Calculated properties

bismuth(III) chloride (BiCl3), free-standing 2D crystal, uniaxial strain εyy = -0.8%, y in-plane and ⊥ shortest lattice vector by revPBE => CBM depth below vacuum 4.3 eV
titanous chloride (TiCl3), free-standing 2D crystal by HSE06 (remark: doubtful: this k-mesh is coarse for a metal) => CBM depth below vacuum 4.4 eV
BrGe2P, free-standing 2D crystal, both in-plane lattice constants changed by +1% by HSE03 => CBM depth below vacuum 4.1 eV
GaCl3, sheet by LDA => CBM depth below vacuum 4.1 eV
BiSb5Se9, free-standing 2D crystal, uniaxial strain εyy = +0.8%, y in-plane and ⊥ shortest lattice vector by HSE06@PBE => CBM depth below vacuum 4.7 eV
MoS4W, free-standing 2D crystal, both in-plane lattice constants changed by -0.75% by r²SCAN => CBM depth below vacuum 4.1 eV
PtSe8SnZr2, free-standing 2D crystal by PBE => CBM depth below vacuum 5.3 eV
SeTeZr, free-standing 2D crystal by PBE => CBM depth below vacuum 5.3 eV
Bi5SbSe9, free-standing 2D crystal by LDA => CBM depth below vacuum 5.4 eV
HfZrSe4, sheet, +3% biaxial strain in its plane by PBE => CBM depth below vacuum 5.0 eV
MoO8W3, free-standing 2D crystal by PW91 => CBM depth below vacuum 5.3 eV
Sb2S3, sheet, +1.2% uniaxial strain along a shortest lattice vector by PBE => CBM depth below vacuum 5.3 eV
MoS2, sheet, on the lattice of MoSe2 by PBE => CBM depth below vacuum 4.9 eV
PtS4Sn, free-standing 2D crystal, using the SnPtSe4 cell parameters by PBEsol => CBM depth below vacuum 5.0 eV
SSeSn4Te2, free-standing 2D crystal by LDA (remark: doubtful) => CBM depth below vacuum 4.0 eV
ClITl2, free-standing 2D crystal, both in-plane lattice constants changed by +3% by HSE06@PBE (remark: doubtful) => CBM depth below vacuum 2.7 eV
PbHgSe2, sheet, +1.5% biaxial strain in its plane by PBEsol (remark: doubtful) => CBM depth below vacuum 5.7 eV
C5Si3, free-standing 2D crystal, both in-plane lattice constants changed by +1.6% by r²SCAN (remark: doubtful) => CBM depth below vacuum 4.0 eV
SSe3W2, free-standing 2D crystal, uniaxial strain εyy = +3%, y in-plane and ⊥ shortest lattice vector by HSE06@PBE (remark: doubtful) => CBM depth below vacuum 3.4 eV
WSe2, sheet by revPBE => CBM depth below vacuum 3.5 eV
AlBSb2, free-standing 2D crystal by r²SCAN => CBM depth below vacuum 4.1 eV
SSeZr, free-standing 2D crystal by PBE (remark: doubtful) => CBM depth below vacuum 5.2 eV
B2PN, sheet, -1.5% biaxial strain in its plane by r²SCAN => CBM depth below vacuum 2.9 eV
BiSb3Se3Te3, sheet, +2% uniaxial strain in its plane, at right angles to a shortest lattice vector by HSE06@PBE (remark: doubtful) => CBM depth below vacuum 4.6 eV